DFT results

| formula | symmetry | functional | result |
|---|---|---|---|
| Sr$_{3}$Ag$_{4}$Zn$_{2}$ | C2/m | r2SCAN | interband contribution to ε$_{2}$ at 3 eV 3.6; interband contribution to ε$_{2}$ at 5 eV 3.1 |
| Sr$_{2}$Pt$_{4}$GeAs$_{3}$ | P$\bar{4}$m2 | r2SCAN | As 4s PDOS per atom integrated over occupied states 1.7; DOS-weighted average of E − E$_{F}$ over occupied As 4s states -11.82 eV; As 4p PDOS per atom integrated over occupied states 3.7; DOS-weighted average of E − E$_{F}$ over occupied As 4p states -4.35 eV |
| Ca$_{2}$WO$_{5}$ | P2$_{1}$/c | r2SCAN | m$_{h}$* along b 3.1 m_e; hole effective mass at 9° from the normal to the bc plane 6.3 m_e; hole band mass in a direction inclined at 9° to [001] 15 m_e |
| ZnNi2O4 | I41/a | r2SCAN+U | electron density-of-states effective mass 1.8 m_e; effective conduction band density of states (300 K) 6e+19 cm⁻³; gap to the next-higher conduction band in the same spin channel 0.01 eV; opposite-spin CB edge relative to the overall CB minimum 1.53 eV; effective mass of a hole (m*$_{h}$) 1.7 m_e; valence-band density-of-states effective mass 1.8 m_e |
| BN | Fmm2 | r2SCAN+rVV10 shifted to the HSE06 gap | direct absorption edge (α = 1 μm⁻¹) 5.92 eV; theoretical excess of the optical onset over the energy gap 1.24 eV; direct absorption edge (α = 10 μm⁻¹) 5.94 eV; 589 nm absorption coefficient due to k-conserving transitions 0.00 per μm; maximum theoretical PV efficiency for a 0.5-micrometer-thick absorber (direct absorption only) 0.0 % |
| Br4Cs2I2Pd | #139 | r2SCAN+rVV10 | average electron effective mass 0.19 m_e |
| Ba$_{2}$Mg$_{4}$AgSn$_{3}$ | P$\bar{4}$m2 | r2SCAN | Ba 5d partial density of states at the Fermi level per eV per Ba atom 0.68; Ag 4d partial density of states at the Fermi level per eV per Ag atom 0.018; Sn 5s partial density of states at the Fermi level per eV per Sn atom 0.013; Sn 5p partial density of states at the Fermi level per eV per Sn atom 0.37 |
| Y$_{2}$Sc$_{3}$Si$_{4}$ | Pnma | r2SCAN | volume per atom 20.4 Å³ per atom |
| LaAc$_{4}$N$_{5}$ | I4 | r2SCAN | main component V$_{zz}$ of the EFG tensor at La 11.2 ×10²¹ V/m²; lanthanum electric field gradient (EFG) asymmetry parameter 0.00; modulus of the lanthanum nuclear quadrupole coupling e²Qq/h 55.7 MHz; maximum lanthanum nuclear quadrupole resonance (NQR) frequency 11.9 MHz; main component V$_{zz}$ of the EFG tensor at Ac 16.3 ×10²¹ V/m²; actinium electric field gradient (EFG) asymmetry parameter 0.30 |
| ScNi$_{2}$Zn$_{3}$ | P6/mmm | r2SCAN | avg. Bader vol. (Sc) 11.9 Å^3; avg. Bader vol. (Ni) 14.7 Å^3; avg. Bader vol. (Zn) 14.5 Å^3 |
| Li$_{2}$BaIn$_{2}$Sn$_{2}$ | R$\bar{3}$m | r2SCAN | D(E$_{F}$) with spin-orbit interaction 0.11 per eV per atom |
| Y3ScIn4 | P4/mmm | r2SCAN | Y 4d partial density of states at the Fermi level per eV per Y atom 0.69; Sc 3d partial density of states at the Fermi level per eV per Sc atom 0.80; In 5s partial density of states at the Fermi level per eV per In atom 0.053; In 5p partial density of states at the Fermi level per eV per In atom 0.17 |
| Y$_{2}$MgMnO$_{6}$ | P2$_{1}$/c | r2SCAN+U | stiffness matrix element C$_{11}$ 305 GPa; stiffness matrix element C$_{12}$ 132 GPa; stiffness matrix element C$_{13}$ 111 GPa; stiffness matrix element C$_{22}$ 295 GPa; stiffness matrix element C$_{23}$ 118 GPa; stiffness matrix element C$_{33}$ 304 GPa |
| NbV$_{4}$Ru$_{5}$ | P4/mmm | r2SCAN | closest V–Ru contact distance 2.48 Å; closest Nb–Ru contact distance 2.90 Å |
| YRhAu$_{2}$ | P4/mmm | r2SCAN | main component V$_{zz}$ of the EFG tensor at Y 1.03 ×10²¹ V/m²; yttrium electric field gradient (EFG) asymmetry parameter 0.00; main component V$_{zz}$ of the EFG tensor at Rh -6.18 ×10²¹ V/m²; rhodium electric field gradient (EFG) asymmetry parameter 0.00 |
| C$_{22}$H$_{28}$N$_{2}$NiO$_{10}$ | P$\bar{1}$ | r2SCAN+rVV10 | absolute difference between majority- and minority-spin VBM energies 0.21 eV; CBM offset between the two spin channels 0.01 eV |